First-principles data

Q: What does RPBE ΔSCF on r2SCAN+rVV10 geometries give for a C atom (in C5H7O2; bonded to O and 2 C, and to Rh of the surface; one of 2 alike) of the adsorbed product of the step Cu(acac)2 → Cu(acac)* + acac* on Rh(111) (clean surface) (surface coverage 1.01 nm⁻²) (remark: its lab check passed, but had no case like this; the product may have lower forms)?
A: The BE(C 1s) relative to the Fermi edge with single-line experimental calibration is 285.00 eV.

Task: estimate the LAK on r2SCAN geometries result for an O atom (bonded to 1 In and 2 Ga; 3.20 Å from the defect) at an O vacancy with one H 3.4 Å away (charge +1; as H on metal; the missing O was bonded to 1 In and 3 Ga; the metals nearest to the vacant site are Ga at 1.8 Å, Ga at 2.0 Å, Ga at 2.2 Å, In at 2.7 Å and Ga at 3.3 Å) in amorphous In-Ga oxide (In:Ga = 1:2) (remark: such values missed their lab check; a learned potential made the glass).
Answer: C_Q (e²qQ/h) of ¹⁷O 5.13 MHz

Task: estimate the r2SCAN+rVV10//rev-vdW-DF2 result for the reaction Hf(NH2)Cp2Cl* + H* → Hf(NH2)Cp2* + HCl* on Hf/N-terminated HfN(100) (remark: the same calculation in rev-vdW-DF2 missed its lab check; the path may rise further; the barrier may be far too high, as the path may not begin at the reactant's lowest pose; only an estimate, as no saddle converged; a reactant or product has no intact minimum).
Answer: activation barrier from reactants adsorbed at infinite separation 4.52 eV

Q: What does DD-RSH-CAM give for substitutional rhenium on the zirconium site (Re_Zr) in Pb2ZrTiO6 in R3m, rhombohedral?
A: The d_min(Re–O), q = +3 is 1.76 Å, the off-centre displacement of the Re atom at charge +3 is 0.21 Å, the d_min(Re–O), q = +2 is 1.74 Å, the off-centre displacement of the Re atom at charge +2 is 0.18 Å, the d_min(Re–O), q = 0 is 1.98 Å and the off-centre displacement of the Re atom at charge 0 is 0.18 Å.

Q: What does PBEsol on r2SCAN geometries give for an added In atom in a-ZrB2 (atom relaxed after insertion at the largest voids, unweighted mean over sites) (remark: the same calculation in r2SCAN missed its lab check; a learned potential made the glass; some hops end in hardly any well; single hops understate the barrier to diffusion)?
A: The energy barrier of the most facile single hop is 3.10 eV and the E_sol(TS) of the lowest-barrier hop, ref. bulk In is 4.89 eV.

Q: What does PBEsol on r2SCAN geometries give for migration of the aluminum interstitial in HfC in Fm-3m, cubic (remark: not checked against measurements)?
A: The barrier to long-range 3D migration is 2.12 eV and the solution energy at the highest saddle point, relative to bulk Al is 8.57 eV.

Q: What does transition-state theory on r2SCAN+rVV10 give for a lone In ad-atom on Ag(100) (remark: this method missed its lab check on barriers)?
A: The single-path hopping rate in the most favourable direction at 25 °C is 4.3e+06 s⁻¹, the single-path hopping rate in the most favourable direction at 100 °C is 6.1e+07 s⁻¹, the single-path hopping rate in the most favourable direction at 250 °C is 1.2e+09 s⁻¹ and the single-path hopping rate in the most favourable direction at 400 °C is 6.6e+09 s⁻¹.

Q: What does r2SCAN-D4/SMD//B3LYP-D4 give for aqueous-phase scission of the hafnium–oxygen bond in Hf(OH)3-OHf(OH)3 (a molecular model for HfO2) by the F⁻ ion (4 added explicit waters, c(etchant) = 1 mol/L, via initial addition of the new group to the metal) (remark: this method missed its lab check; includes the metal's uptake of water; the metal may hold too few waters; forms with a further bridge, which can be much lower, were left out)?
A: The Gibbs free energy of the reactant complex relative to the separated reactants at 25 °C is -98.8 kJ mol⁻¹, the G(TS1) − G(separated reactants) for Hf–F formation at 25 °C is -71.0 kJ mol⁻¹, the G_rel of the intermediate after coordination of a new non-water ligand to the metal and before bond cleavage (25 °C, reference: separated reactants) is -137.5 kJ mol⁻¹, the ΔG_TS2 relative to the free reactants (Hf-O breaking, T = 25 °C) is -86.1 kJ mol⁻¹ and the relative Gibbs energy of the post-reaction complex (25 °C, separated reactants as zero) is -121.5 kJ mol⁻¹.

Q: What does BEEF-vdW on rescaled rev-vdW-DF2 geometries give for Co/Si-terminated CoSi2(110) with one Si atom 3.8 Å below the surface replaced by Ga (remark: the same calculation in rev-vdW-DF2 missed its lab check on pure metals)?
A: The E_subst for Ga replacing Si, with μ(Ga) = E(GaH3, gas) − (3/2)E(H2, gas) and μ(Si) = E(solid Si) per atom is -0.73 eV.

Task: estimate the transition-state theory on ωB97M-V//r2SCAN+rVV10 result for the etch step NF3(g) → 2 F (each on 1 Hf) + NF (on 1 O), with the surface's Hf-O parted (NF3 breaking its N-F bond) on bare a-HfO2 (in-plane supercell area: 1.19 nm2) (remark: not checked against measurements; one patch of a glass that a learned potential made).
Answer: log10 of the gas-surface reaction rate per open site in s⁻¹ at 1 Torr and 250 °C, gas phase as the initial state 3.5, log10 of the gas-surface reaction rate per open site in s⁻¹ at 1 Torr and 600 °C, gas phase as the initial state 2.9, log10 of the first-order rate constant in s⁻¹ for reaction of the adsorbed reactant at 25 °C 7.3, log10 of the first-order rate constant in s⁻¹ for reaction of the adsorbed reactant at 250 °C 9.6 and log10 of the first-order rate constant in s⁻¹ for reaction of the adsorbed reactant at 600 °C 10.8

Task: estimate the DFT (r2SCAN) result for an O atom (neighbours Ga at 1.96 Å (which has 5 O), In at 2.08 Å (5 O), In at 2.14 Å (4 O); 3.33 Å from the defect) at an O vacancy holding one H (charge 0; as H on metal; the missing O was bonded to 2 In and 1 Ga; nearest metals Ga at 2.0 Å, In at 2.3 Å, In at 2.9 Å, Ga at 3.0 Å and In at 3.5 Å) in amorphous InGaZnO4 of low density (5.24 g/cm³) (remark: a learned potential made the glass; it may ionize in a larger cell; this form is never the stable one in HSE06).
Answer: s-orbital spin population in the atom's PAW sphere 0.006 electrons and p spin population ρ_p inside the atom's PAW sphere 0.057 electrons

Q: What does HSE06+D3(BJ)//r2SCAN+rVV10 give for the Al_4 cluster on a 1T-HfS2 monolayer (adsorbed without reacting with the surface) (remark: the same calculation in r2SCAN+rVV10 missed its lab check; the flat form isn't level)?
A: The heaped or upright form energy, taken relative to the flat-lying form is -0.18 eV.

Task: estimate the PW6B95-D3(BJ)//ωB97X-D3(BJ) result for the precursor complex in the gas-phase ligand metathesis of SiH2(OCH3)2 with AlH3 giving SiH3OCH3 and AlH2(CH3O) (multiplicity = 1) (remark: not checked against measurements).
Answer: relative enthalpy ΔH at 298 K (isolated reactants taken as zero) -94.0 kJ mol⁻¹

Task: estimate the r2SCAN+rVV10 result for SiH3NMe2 on the bare GaP(110) surface (adsorbed without dissociation, 0.80/nm²).
Answer: energy cost of deforming the surface to its adsorbed geometry 0.35 eV, energy cost of distorting the adsorbate from its free geometry to its adsorbed geometry 0.29 eV, interaction energy of adsorbate and substrate frozen in their adsorbed geometries -1.66 eV and nonlocal dispersion contribution to the adsorption energy -0.38 eV

Q: What does RPBE//r2SCAN+rVV10 give for the ligand transfer O* + MoF6 → O-MoF5* + F*, which hands F to a top Ti atom (originally bonded to 5 O) on bare anatase TiO2 (101) slab (in-plane supercell area: 1.55 nm2) (remark: not checked against measurements; a barrierless path may exist; a lower path may exist)?
A: The forward activation barrier starting from the adsorbed reactant is 0.34 eV, the TS energy relative to separated reactants is 0.64 eV, the reverse barrier is 1.27 eV and the overall barrier (largest rise from any state to a later one) is 0.64 eV.

Q: What does TASK on r2SCAN geometries give for As-doped ZnTe (F-43m, 5.6×10²⁰ cm⁻³, 3.12% of Te sites substituted) (neutral dopants in a periodic supercell, lattice constants fixed at the undoped r2SCAN+rVV10 values, without SOC) (remark: not checked against measurements)?
A: The band velocity at E_F normalised to the undoped value after correction for band folding by the dopant array is 0.98, the spectral weight retained by the unfolded band at E_F is 93 %, the projection of the band onto As atoms at the Fermi surface is 5.2 % and the wavefunction weight of the undoped band on the replaced atom at k_F is 2.6 %.

Task: estimate the harmonic transition-state theory on rev-vdW-DF2 result for the reaction AlCl3* → AlCl2* + Cl* on Al-terminated Al3Ta(110) precovered with 7.2 Br per nm² (1.4 nm² cell) (remark: this method missed its lab check on clean surfaces' barriers; the layer has a lower arrangement that the search missed; the surface itself rearranges; may include a further rebuilding of the surface; any barrier to entering the layer is left out; may be too fast, as any rise to the separated fragments isn't counted).
Answer: log10(s_r) at 300 °C, with s_r the reactive sticking coefficient without blocking by the layer -3.4

Q: What does r2SCAN+rVV10//rev-vdW-DF2 give for the reaction N2H4* → NH2NH* + H* on Ir(111) precovered with 1.9 (EtCp) per nm² (1.61 nm² cell) (remark: the same calculation in rev-vdW-DF2 missed its lab check on clean surfaces' barriers; any barrier to entering the layer is left out)?
A: The transition-state energy relative to the gas-phase reactant is -0.74 eV.

Task: estimate the r2SCAN+rVV10 result for a C atom (in CH3O; bonded to 3 H and O) of reacted MeOH (split into CH3O (on Ti) and H (on Ti)) on Ti(0001) (clean surface) (surface coverage 0.84 nm⁻²) (remark: other products may be lower).
Answer: d_C-H 1.09 Å, d_C-O 1.44 Å and height relative to the topmost heavy atom of the surface before adsorption 2.8 Å

Q: What does LAK on r2SCAN geometries give for an O atom (bonded to 2 In, 1 Ga and 1 Zn; 3.56 Å from the defect) at interstitial H (charge +1; as a hydroxyl; nearest metals In at 2.5 Å, In at 2.5 Å, In at 2.6 Å, In at 3.1 Å and Ga at 3.3 Å) in amorphous multicomponent oxide with In, Ga and Zn cations in a mole ratio of 3:2:1 (remark: such values missed their lab check; a learned potential made the glass; the sign means little, as η is near 1)?
A: The C_Q (e²qQ/h) of ¹⁷O is -1.91 MHz.

Q: What does HISS give for an As dangling bond (backed by two Ga and one Al) with O in place of the As near the interface of Al2O3 on As-terminated GaAs(001) (depth 1.0 Å in GaAs from interface 2, between its lower As-terminated (001) face and Al2O3) (remark: one site in one model; shallow levels aren't counted)?
A: The q (E_VBM ≤ E_F ≤ E_CBM, GaAs) is 0.00 e.

Q: What does RPBE//rev-vdW-DF2 give for the reaction MoCl4(g) + 6 Si2Cl6(g) → MoSi2(s) + 10 SiCl4(g) (remark: this method missed its lab check, putting depositions too far uphill)?
A: The ZPE-uncorrected reaction energy (electronic energies only) is -4.14 eV, the reaction free energy at 200 °C with each gas at 1 bar is -5.47 eV, the reaction free energy at 300 °C with each gas at 1 bar is -5.70 eV and the reaction free energy at 400 °C with each gas at 1 bar is -5.92 eV.

Task: estimate the BEEF-vdW on rev-vdW-DF2 geometries result for an ordered monolayer of the alcohol C10H5F17O (R-OH → RO* + ½ H2, R = 1H,1H,2H,2H-perfluorodecyl) on unmodified copper (111) (remark: not checked against measurements; a small difference, which magnifies errors).
Answer: reaction energy ΔE_r per molecule inserted into the monolayer (from 2.60 to 3.04 molecules/nm², negative if downhill) -1.5 eV and reaction energy ΔE_r per molecule inserted into the monolayer (from 3.04 to 3.64 molecules/nm², negative if downhill) -0.7 eV

Q: What does DFT (r2SCAN) give for a Si vacancy near the interface of SiO2 on the polar faces of 4H-SiC (model 3) (3.2 Å into 4H-SiC from interface 1 (Si face, (0001), 4H-SiC/SiO2), site bonded to 4 C) (remark: one site in one model; the same calculation in HSE06 missed its lab check)?
A: The effective correlation energy U for defect charge q = -2 is 0.85 eV and the effective correlation energy U for defect charge q = -3 is 0.51 eV.